DFT results

Task: estimate the PBE0-D3(BJ)/SMD//B3LYP-D4 result for neutral In–As bond hydrolysis in In(OH)₂(H₂O)–AsH₂ (InAs cluster model) in water (without additional explicit water molecules, etchant 1 mol L⁻¹, hydrolysis route) (remark: this method missed its lab check; the metal has fewer neighbors than in many solids, so may react far more easily than its film; the metal may hold too few waters; ωB97M-V's barriers on metals are below measured ones).
Answer: maximum Gibbs energy rise from the reactants or any minimum to a later transition state at 25 °C 101.9 kJ/mol and log10 of the per-bond transition state theory rate in s⁻¹ at 25 °C in pure H2O -5.1

Task: estimate the ωB97M-V/SMD//B3LYP-D4 result for the aqueous cleavage of the Si-N bond of SiF2-NH in the ring SiF2NH(SiH2NH) (a cluster model of silicon nitride) by acid hydrolysis with H3O⁺ (3 further explicit waters, etchant at 1 mol/L, an alternative to the lowest path found, associative path) (remark: this method missed its lab check; the vibrations don't confirm a saddle; ωB97M-V's Si-N barriers are far below those from measured etch rates).
Answer: maximum Gibbs energy rise from the reactants or any minimum to a later transition state at 25 °C 40.4 kJ/mol

Q: What does PBE0-D3(BJ)/SMD//B3LYP-D4 give for the oxidative attack of Cl₂ on the Ga–P bond of the Ga(OH)₂(H₂O)–PH₂ cluster model of GaP in water (multistep oxidation in 1 M etchant with 3 extra explicit solvent waters) (remark: this method missed its lab check; rough, as its top isn't a saddle; the metal has fewer neighbors than in many solids, so may react far more easily than its film; the metal may hold too few waters; ωB97M-V's barriers on metals are below measured ones)?
A: The maximum Gibbs energy rise from the reactants or any minimum to a later transition state at 25 °C is 4.7 kJ/mol and the decadic logarithm of the Eyring–Polanyi rate per bond in s⁻¹ at 25 °C with etchant at 1 mol dm⁻³ is 12.0.

Task: estimate the LC-ωPBE-D3(BJ)/SMD//B3LYP-D4 result for the aqueous oxidation of the Ge-Ge bond of GeH3-GeH3 (a cluster model of germanium) by H2SO5 (one-step oxidation by 1 molar preassociated etchant with 3 added explicit waters) (remark: this method missed its lab check; B3LYP-D4 and ωB97M-V disagree, so the saddle may be misplaced; ωB97M-V's barriers for Ge and SiGe are far above those from measured etch rates).
Answer: maximum Gibbs energy rise from the reactants or any minimum to a later transition state at 25 °C 174.6 kJ/mol and log10 of the Eyring rate constant per bond (s⁻¹) at 25 °C and 1 M preassociated etchant -17.8

Q: What does ωB97M-V/C-PCM//B3LYP-D4 give for Si–N bond cleavage in the silicon nitride cluster model Si(NH₂)(OH)₂-NHSiH₃ by F⁻ with NH₄⁺ in aqueous solution (3 additional explicit water molecules, 1 M preassociated etchant, alternative associative pathway, not the lowest path found) (remark: this method missed its lab check; ωB97M-V's Si-N barriers are far below those from measured etch rates)?
A: The maximum Gibbs energy rise from the reactants or any minimum to a later transition state at 25 °C is 86.4 kJ/mol.

Task: estimate the ωB97M-V/SMD//B3LYP-D4 result for the aqueous cleavage of the Ta-O bond of TaO(OH)2-OTaO(OH)2 (a cluster model of Ta2O5) by H3PO4 (4 further explicit waters, etchant at 1 mol/L, an alternative to the lowest path found, a path on which the metal first binds the new group) (remark: this method missed its lab check; the vibrations don't confirm a saddle; the metal has fewer neighbors than in many solids, so may react far more easily than its film; the metal may hold too few waters; ωB97M-V's barriers on metals are below measured ones; forms with a further bridge, which can be much lower, were left out).
Answer: maximum Gibbs energy rise from the reactants or any minimum to a later transition state at 25 °C 63.9 kJ/mol

Q: What does r²SCAN-D4/SMD//B3LYP-D4 give for In–N bond cleavage in InCl₂(H₂O)-NHIn(OH)₂(H₂O) (a cluster model of InN) by HF₂⁻ in aqueous solution (alternative path (not the lowest found) with the incoming ligand adding to the metal first, 3 extra explicit waters, 1 M etchant) (remark: this method missed its lab check; the metal has fewer neighbors than in many solids, so may react far more easily than its film; the metal may hold too few waters; ωB97M-V's barriers on metals are below measured ones; forms with a further bridge, which can be much lower, were left out)?
A: The maximum Gibbs energy rise from the reactants or any minimum to a later transition state at 25 °C is 67.3 kJ/mol.

Task: estimate the LC-ωPBE-D3(BJ)/SMD//B3LYP-D4 result for the aqueous-phase water attack that cleaves the Si-C bond of a low-k carbon-doped oxide model (the Si(OH)₃-CH₃ cluster) (no added explicit water, 1 mol L⁻¹ etchant, direct reaction path bypassing any adduct) (remark: this method missed its lab check).
Answer: maximum Gibbs energy rise from the reactants or any minimum to a later transition state at 25 °C 210.3 kJ/mol and log10 of the per-bond transition state theory rate in s⁻¹ at 25 °C in pure H2O -24.0

Task: estimate the ωB97M-V/C-PCM//B3LYP-D4 result for the aqueous cleavage of the Si-O bond of Si(NH2)(OH)2-OSiH3 (a cluster model of silicon oxynitride) by HF with HCl (3 further explicit waters, etchant at 1 mol/L, its parts already together, associative path) (remark: this method missed its lab check; probably overstates the barrier, as another protonated group would leave first).
Answer: maximum Gibbs energy rise from the reactants or any minimum to a later transition state at 25 °C 31.1 kJ/mol and log10 of the Eyring rate constant per bond (s⁻¹) at 25 °C and 1 M preassociated etchant 7.3

Q: What does ωB97M-V/SMD//B3LYP-D4 give for H₃O⁺-mediated Si–O bond hydrolysis in Si(OSiH₃)F₂–OSiH₃ (SiO₂ cluster model) in aqueous solution (4 additional explicit water molecules, 1 M etchant, associative mechanism) (remark: this method missed its lab check; probably too high, as the hydronium must stay beside the bond)?
A: The maximum Gibbs energy rise from the reactants or any minimum to a later transition state at 25 °C is 65.1 kJ/mol, the decadic logarithm of the Eyring–Polanyi rate per bond in s⁻¹ at 25 °C with etchant at 1 mol dm⁻³ is 1.4 and the log_10 of the per-bond second-order Eyring rate constant (M⁻¹ s⁻¹) at 25 °C in the dilute limit is 1.4.

Q: What does PBE0-D3(BJ)/SMD//B3LYP-D4 give for the aqueous cleavage of the Si-N bond of Si(NH2)2(OH)-NHSiH3 (a cluster model of silicon nitride) by HF2⁻ (4 further explicit waters, etchant at 1 mol/L, associative path) (remark: this method missed its lab check; probably overstates the barrier, as another protonated group would leave first; ωB97M-V's Si-N barriers are far below those from measured etch rates)?
A: The maximum Gibbs energy rise from the reactants or any minimum to a later transition state at 25 °C is 64.0 kJ/mol and the decadic logarithm of the Eyring–Polanyi rate per bond in s⁻¹ at 25 °C with etchant at 1 mol dm⁻³ is 1.6.

Q: What does r²SCAN-D4/SMD//B3LYP-D4 give for the aqueous Si-Si bond oxidation reaction SiH(OH)₂-SiH₃ + H₂SO₅ (cluster model of silicon) (3 additional explicit waters, 1 M preassociated etchant, alternative (not the lowest) path, multistep oxidation) (remark: this method missed its lab check)?
A: The maximum Gibbs energy rise from the reactants or any minimum to a later transition state at 25 °C is 41.6 kJ/mol.

Q: What does PBE0-D3(BJ)/SMD//B3LYP-D4 give for Ge–O bond cleavage in Ge(OH)F₂-OSiH₃ (a cluster model of SiGe oxide) by H₃PO₄ in aqueous solution (associative alternative to the lowest reaction path identified, at 1 M etchant with 3 more explicit waters) (remark: this method missed its lab check)?
A: The maximum Gibbs energy rise from the reactants or any minimum to a later transition state at 25 °C is 39.6 kJ/mol.

Task: estimate the ωB97M-V/C-PCM//B3LYP-D4 result for Si–Ge bond cleavage in SiH(OH)₂-GeH₃ (a cluster model of SiGe) by NH₂O⁻ in aqueous solution (3 additional explicit water molecules, 1 M etchant, associative mechanism) (remark: this method missed its lab check; ωB97M-V's barriers for Ge and SiGe are far above those from measured etch rates).
Answer: maximum Gibbs energy rise from the reactants or any minimum to a later transition state at 25 °C 41.0 kJ/mol and decadic logarithm of the Eyring–Polanyi rate per bond in s⁻¹ at 25 °C with etchant at 1 mol dm⁻³ 5.6

Q: What does ωB97M-V/C-PCM//B3LYP-D4 give for Si(OH)F₂–CH₃ + HF·H₃O⁺ (aqueous Si–C cleavage, low-k OSG cluster model) (3 extra explicit H2O, [preassociated etchant] = 1 M, associative mechanism) (remark: this method missed its lab check)?
A: The maximum Gibbs energy rise from the reactants or any minimum to a later transition state at 25 °C is 156.9 kJ/mol and the log10 of the Eyring rate constant per bond (s⁻¹) at 25 °C and 1 M preassociated etchant is -14.7.

Q: What does ωB97M-V/C-PCM//B3LYP-D4 give for the reaction of water with Si(OH)₃–CH₂Si(OH)₃ (model compound for SiC or SiCO) that cleaves the Si–C linkage in aqueous solution (3 additional explicit water molecules, pure water, associative mechanism) (remark: this method missed its lab check)?
A: The maximum Gibbs energy rise from the reactants or any minimum to a later transition state at 25 °C is 176.7 kJ/mol and the log10 of the per-bond transition state theory rate in s⁻¹ at 25 °C in pure H2O is -18.2.

Q: What does ωB97M-V/SMD//B3LYP-D4 give for F⁻-mediated scission of the Si-Si σ bond in SiH₃-SiH₃ in water (cluster model of silicon) (2 additional explicit water molecules, 1 M etchant, associative mechanism) (remark: this method missed its lab check; rough, as its top isn't a saddle)?
A: The maximum Gibbs energy rise from the reactants or any minimum to a later transition state at 25 °C is 71.1 kJ/mol, the decadic logarithm of the Eyring–Polanyi rate per bond in s⁻¹ at 25 °C with etchant at 1 mol dm⁻³ is 0.3 and the log_10 of the per-bond second-order Eyring rate constant (M⁻¹ s⁻¹) at 25 °C in the dilute limit is 0.3.

Q: What does ωB97M-V/C-PCM//B3LYP-D4 give for the aqueous cleavage of the Si-B bond of SiF3-BH3⁻ (a cluster model of boron-doped silicon) by HF2⁻ (3 further explicit waters, etchant at 1 mol/L, associative path) (remark: this method missed its lab check; continuum solvation is poor at so high a charge)?
A: The maximum Gibbs energy rise from the reactants or any minimum to a later transition state at 25 °C is 117.7 kJ/mol and the decadic logarithm of the Eyring–Polanyi rate per bond in s⁻¹ at 25 °C with etchant at 1 mol dm⁻³ is -7.8.

Task: estimate the LC-ωPBE-D3(BJ)/SMD//B3LYP-D4 result for H₃O⁺-assisted cleavage of the Si–Ge bond by HF in water for the SiH₃-GeH₃ cluster model of SiGe (3 additional explicit water molecules, 1 M preassociated etchant, alternative associative pathway, not the lowest path found) (remark: this method missed its lab check; ωB97M-V's barriers for Ge and SiGe are far above those from measured etch rates).
Answer: maximum Gibbs energy rise from the reactants or any minimum to a later transition state at 25 °C 144.0 kJ/mol

Q: What does ωB97M-V/C-PCM//B3LYP-D4 give for the aqueous cleavage of the Si-H bond of Si(OSiH3)2(SiH3)-H (a cluster model of silicon's native oxide) by F⁻ with NH4⁺ (3 further explicit waters, etchant at 1 mol/L, its parts already together, associative path) (remark: this method missed its lab check)?
A: The maximum Gibbs energy rise from the reactants or any minimum to a later transition state at 25 °C is 65.6 kJ/mol and the log10 of the Eyring rate constant per bond (s⁻¹) at 25 °C and 1 M preassociated etchant is 1.3.

Task: estimate the LC-ωPBE-D3(BJ)/SMD//B3LYP-D4 result for the aqueous oxidation of the Si-As bond of Si(OH)3-AsH2 (a cluster model of arsenic-doped silicon) by peracetic acid (3 further explicit waters, etchant at 1 mol/L, a second alternative to the lowest path found, multistep oxidation) (remark: this method missed its lab check).
Answer: maximum Gibbs energy rise from the reactants or any minimum to a later transition state at 25 °C 104.0 kJ/mol

Q: What does PBE0-D3(BJ)/SMD//B3LYP-D4 give for Si–Si bond oxidation in Si(SiH₃)F₂-SiH₃ (Si cluster model) by aqueous HO₂⁻ (2 additional explicit water molecules, 1 M etchant, stepwise oxidation, alternative to the lowest pathway found) (remark: this method missed its lab check; rough, as a constrained structure stands in for a saddle)?
A: The maximum Gibbs energy rise from the reactants or any minimum to a later transition state at 25 °C is 36.8 kJ/mol.

Task: estimate the ωB97M-V/SMD//B3LYP-D4 result for the aqueous NbO(OH)₂-ONbO(OH)₂ + H₃PO₄ reaction (Nb–O cleavage, Nb₂O₅ cluster model) (alternative path (not the lowest found) with the incoming ligand adding to the metal first, 3 extra explicit waters, 1 M etchant) (remark: this method missed its lab check; rough, as a constrained structure stands in for a saddle; the metal has fewer neighbors than in many solids, so may react far more easily than its film; the metal may hold too few waters; ωB97M-V's barriers on metals are below measured ones; forms with a further bridge, which can be much lower, were left out).
Answer: maximum Gibbs energy rise from the reactants or any minimum to a later transition state at 25 °C 46.1 kJ/mol

Task: estimate the ωB97M-V/C-PCM//B3LYP-D4 result for the Si–Cl bond-breaking reaction in water between H₃PO₄ and the Si(SiH₃)₃–Cl cluster model of halogen-etched Si (3 additional explicit water molecules, 1 M etchant, associative mechanism) (remark: this method missed its lab check; rough, as its top isn't a saddle).
Answer: maximum Gibbs energy rise from the reactants or any minimum to a later transition state at 25 °C 52.2 kJ/mol and decadic logarithm of the Eyring–Polanyi rate per bond in s⁻¹ at 25 °C with etchant at 1 mol dm⁻³ 3.7